When tetragonal Cl2CuO2Pb2 in I4/mmm is calculated with r2SCAN+U+rVV10, the absolute value of the nuclear quadrupole coupling constant of chlorine is 1.51 MHz and the highest-frequency Cl NQR line is 0.753 MHz. When monoclinic Mg2MoNb2O8 in C2/c is calculated with r2SCAN+U, the absolute value of the nuclear quadrupole coupling constant of niobium is 41.8 MHz, the highest-frequency Nb NQR line is 6.87 MHz, the Mo-site V_zz is 1.84 ×10²¹ V/m², the EFG asymmetry (Mo) is 0.20, the absolute value of the nuclear quadrupole coupling constant of molybdenum is 0.979 MHz and the highest-frequency Mo NQR line is 0.291 MHz. When trigonal O6PbPdU in P-31c is calculated with DFT-r2SCAN, the absolute value of the nuclear quadrupole coupling constant of oxygen is 6.85 MHz and the highest-frequency O NQR line is 2.00 MHz. When rhombohedral Ca6MgSr in R-3m is calculated with DFT-r2SCAN, the absolute value of the nuclear quadrupole coupling constant of calcium is 0.868 MHz, the highest-frequency Ca NQR line is 0.185 MHz, the Mg-site V_zz is 0.74 ×10²¹ V/m², the EFG asymmetry (Mg) is 0.00, the absolute value of the nuclear quadrupole coupling constant of magnesium is 3.55 MHz and the highest-frequency Mg NQR line is 1.07 MHz. When tetragonal Ge3Ir4La2Ta in P-4m2 is calculated with DFT-r2SCAN, the absolute value of the nuclear quadrupole coupling constant of tantalum is 588 MHz and the highest-frequency Ta NQR line is 126 MHz. When monoclinic GaLi3Zn in P2_1/m is calculated with DFT-r2SCAN, the absolute value of the nuclear quadrupole coupling constant of gallium is 5.83 MHz and the highest-frequency Ga NQR line is 2.99 MHz. We ran r2SCAN+rVV10 on K5CaTaP4 in Cc and found that its absolute value of the nuclear quadrupole coupling constant of tantalum is 312 MHz and its highest-frequency Ta NQR line is 61.5 MHz. When BaPdZnGe2 in I-4m2 is calculated with DFT-r2SCAN, the absolute value of the nuclear quadrupole coupling constant of palladium is 10.2 MHz, the highest-frequency Pd NQR line is 3.07 MHz, the Zn-site V_zz is -0.46 ×10²¹ V/m², the EFG asymmetry (Zn) is 0.00, the absolute value of the nuclear quadrupole coupling constant of zinc is 1.36 MHz and the highest-frequency Zn NQR line is 0.409 MHz.